Relaxed structures from a DFT study of the aqueous equilibrium [Ca(H2O)8]²⁺ + C10H12N2O8⁴⁻ ⇌ [Ca(C10H12N2O8)(H2O)2]²⁻ + 6 H2O; ligand, in any protonation state: ethylenediaminetetraacetate

They can include metastable forms and fragments. Learned potentials proposed many of the starting structures.

A dissolved species (10 C, 1 Ca, 16 H, 2 N and 10 O atoms, charge -2, singlet), relaxed in B3LYP-D4 in a continuum of water:
39
pbc="F F F"
Ca -0.616 0.36 1.097
O 0.507 2.213 0.086
C 0.445 2.471 -1.156
O 1.047 3.415 -1.72
C -0.491 1.614 -2.017
N -0.758 0.258 -1.523
C -2.129 -0.153 -1.83
C -3.175 0.495 -0.91
O -2.787 0.887 0.232
O -4.356 0.555 -1.329
C 0.234 -0.716 -2.006
C 1.583 -0.598 -1.308
N 1.513 -0.839 0.142
C 1.349 -2.262 0.46
C -0.097 -2.775 0.501
O -1.009 -1.946 0.804
O -0.281 -3.998 0.294
C 2.659 -0.268 0.85
C 2.378 0.014 2.334
O 1.169 0.172 2.683
O 3.367 0.116 3.1
H -0.111 1.596 -3.055
H -1.436 2.179 -2.041
H -2.403 0.038 -2.885
H -2.218 -1.238 -1.668
H -0.177 -1.724 -1.859
H 0.4 -0.601 -3.096
H 2 0.406 -1.469
H 2.283 -1.308 -1.791
H 1.94 -2.898 -0.224
H 1.737 -2.448 1.475
H 3.566 -0.896 0.766
H 2.903 0.707 0.402
O -1.974 -0.245 3.112
O -0.968 2.565 2.359
H -2.079 -1.201 3.237
H -1.683 0.085 3.976
H -1.852 2.96 2.341
H -0.479 3.007 1.639

A dissolved species (10 C, 1 Ca, 14 H, 2 N and 9 O atoms, charge -2, singlet), relaxed in B3LYP-D4 in a continuum of water:
36
pbc="F F F"
Ca -0.232 -0.126 -1.455
O -0.162 -2.296 -0.612
C -0.707 -2.63 0.485
O -0.589 -3.753 1.028
C -1.641 -1.615 1.16
N -1.37 -0.199 0.874
C -2.611 0.566 0.744
C -3.322 0.346 -0.601
O -2.607 -0.009 -1.589
O -4.553 0.578 -0.651
C -0.445 0.4 1.851
C 0.996 -0.058 1.667
N 1.563 0.323 0.362
C 1.878 1.757 0.289
C 0.759 2.667 -0.24
O -0.092 2.162 -1.036
O 0.791 3.874 0.098
C 2.72 -0.496 0
C 2.981 -0.541 -1.514
O 1.993 -0.333 -2.285
O 4.141 -0.829 -1.895
H -1.658 -1.807 2.248
H -2.645 -1.871 0.784
H -3.321 0.367 1.569
H -2.37 1.64 0.782
H -0.506 1.492 1.754
H -0.755 0.158 2.887
H 1.601 0.36 2.496
H 1.056 -1.151 1.759
H 2.224 2.141 1.265
H 2.71 1.905 -0.418
H 2.526 -1.537 0.3
H 3.644 -0.179 0.519
O -0.605 -0.383 -3.826
H 0.065 -0.526 -4.512
H -1.459 -0.395 -4.285

A dissolved species (10 C, 1 Ca, 16 H, 2 N and 10 O atoms, charge -2, singlet), relaxed in B3LYP-D4 in a continuum of water:
39
pbc="F F F"
Ca -0.937 0.356 -0.818
O -0.611 2.711 -0.986
C 0.183 3.344 -0.223
O 0.254 4.594 -0.139
C 1.084 2.519 0.709
N 1.323 1.158 0.227
C 2.307 1.148 -0.862
C 2.083 0.087 -1.949
O 0.893 -0.299 -2.158
O 3.084 -0.288 -2.605
C 1.69 0.238 1.316
C 1.47 -1.229 0.968
N 0.065 -1.557 0.673
C -0.063 -2.783 -0.115
C -1.374 -2.861 -0.913
O -1.956 -1.769 -1.196
O -1.763 -3.997 -1.276
C -0.754 -1.625 1.888
C -1.361 -0.298 2.361
O -1.574 0.598 1.485
O -1.666 -0.199 3.572
H 0.548 2.466 1.67
H 2.021 3.075 0.895
H 3.337 1.058 -0.472
H 2.257 2.108 -1.399
H 1.101 0.505 2.204
H 2.754 0.367 1.597
H 2.075 -1.5 0.092
H 1.848 -1.842 1.81
H 0.743 -2.809 -0.865
H 0.042 -3.697 0.5
H -0.198 -2.088 2.724
H -1.626 -2.271 1.696
O -3.407 1.087 -0.426
O -1.839 0.739 -3.128
H -3.195 0.96 0.52
H -4.089 0.427 -0.622
H -2.358 1.543 -3.28
H -2.392 0.022 -3.474

A dissolved species with 12 outer waters (10 C, 1 Ca, 40 H, 2 N and 22 O atoms, charge -2, singlet), relaxed in B3LYP-D4 in a continuum of water:
75
pbc="F F F"
Ca -0.064 0.214 0.365
O 1.336 1.795 -0.76
C 1.206 2.104 -1.982
O 1.894 2.982 -2.563
C 0.101 1.419 -2.789
N -0.359 0.13 -2.264
C -1.799 -0.05 -2.448
C -2.624 0.754 -1.441
O -2.002 1.346 -0.512
O -3.878 0.742 -1.554
C 0.428 -0.993 -2.797
C 1.829 -1.075 -2.198
N 1.829 -1.295 -0.742
C 1.512 -2.684 -0.403
C 0.021 -2.998 -0.295
O -0.76 -2.058 0.048
O -0.349 -4.184 -0.483
C 3.072 -0.861 -0.109
C 2.91 -0.49 1.367
O 1.735 -0.386 1.833
O 3.959 -0.26 2.024
H 0.431 1.329 -3.839
H -0.733 2.136 -2.785
H -2.142 0.204 -3.47
H -2.055 -1.106 -2.284
H -0.121 -1.923 -2.603
H 0.532 -0.914 -3.897
H 2.378 -0.148 -2.406
H 2.377 -1.885 -2.717
H 1.987 -3.39 -1.107
H 1.915 -2.915 0.596
H 3.885 -1.607 -0.197
H 3.43 0.051 -0.606
O -1.804 -0.221 2.142
O -0.054 2.24 1.831
H -2.063 -1.163 2.256
H -1.704 0.151 3.051
H -0.97 2.582 1.926
H 0.252 1.995 2.726
O 3.616 2.246 3.291
H 3.822 1.33 3.001
H 3.399 2.688 2.441
O 1.564 3.613 -5.186
H 2.101 4.411 -5.304
H 1.673 3.375 -4.229
O 1.245 1.029 4.092
H 1.432 0.395 3.352
H 2.011 1.643 4.031
O -5.088 -2.271 0.844
H -5.913 -2.518 1.289
H -4.952 -1.305 1.043
O -1.425 0.833 4.672
H -0.459 1.002 4.578
H -1.829 1.713 4.727
O 5.537 1.591 0.531
H 5.154 0.843 1.035
H 4.787 2.222 0.491
O -2.571 -2.886 1.915
H -1.991 -2.725 1.133
H -3.486 -2.778 1.572
O -4.452 0.327 1.217
H -4.351 0.599 0.279
H -3.527 0.233 1.539
O -2.691 3.064 1.448
H -2.59 2.439 0.685
H -3.37 2.652 2.003
O -5.042 -1.776 -1.959
H -5.115 -2.042 -1.019
H -4.631 -0.884 -1.914
O 1.322 -6.148 -1.344
H 0.727 -5.421 -1.025
H 0.769 -6.942 -1.33
O 3.177 3.141 0.664
H 2.484 2.672 0.12
H 3.128 4.071 0.4
